Computed values

We ran DFT (PBEsol) on Sc-doped rutile TiO2 (3 Sc on Ti sites and 1 on interstitial sites per 12 f.u.) (lowest arrangement found, stress-free, space group P1, the ideal rutile cell's axes a ≤ b) (remark: the same calculation in PBEsol on the r2SCAN+rVV10 structure missed its lab check; the rutile cell can't hold a distortion that may lower it) and found that its electronic dielectric constant along a is 5.61, its optical dielectric constant along the b axis is 5.93 and its ε^∞_cc is 6.57. When a Be substitutional on In in bixbyite indium oxide (on the In site with 6 O neighbours at a mean 2.19 Å, net spin 2 μB at charge +1 and 1 μB at charge 0) is calculated with HISS (remark: the same atoms are lower as another defect), the ΔQ in the one-dimensional configuration coordinate diagram (+1/0) is 3.25 amu^½ Å and the maximum ionic displacement between the +1 and 0 charge states is 0.17 angstrom. We ran r2SCAN+rVV10 on (0001)-oriented wurtzite Al0.67Sc0.33N between short-circuited titanium-terminated TiN(111) electrodes (8 cation planes thick, ordered alloy with zigzag chains of the rarer cation, at -1% biaxial strain, rock-salt TiN strained to fit the film, abrupt single-domain model, planes counted from the interface that the polarization points away from) (remark: not checked against measurements; the electrode is strained by up to 6.5%) and found that its out-of-plane polar displacement of cations relative to anions in cation layer 7 is 0.56 angstrom and its out-of-plane polar displacement of cations relative to anions in cation layer 8 is 0.60 angstrom. We ran LAK + Boltzmann transport with a constant mean free path on Y5S7 (C2/m, monoclinic) (r2SCAN structure, axes b < c < a) (remark: the same calculation in r2SCAN missed its lab check; so anisotropic that a polycrystal's value can lie far from the mean) and found that its apparent carrier density 1/(e·abs(⟨RH⟩)) at 295 K is 2.18 ×10²² cm⁻³ and its Hall mobility per nm of mean free path at 295 K is 0.446 cm² V⁻¹ s⁻¹.